Crystal, Space group, Functional, Remark, Energy of mixing from VSn and TaSn in the I4/mmm structure [meV/atom]
TaVSn₂, "I4mm, tetragonal", r2SCAN+SOC, doubtful: it includes the strain energy of another functional's geometry, 17.06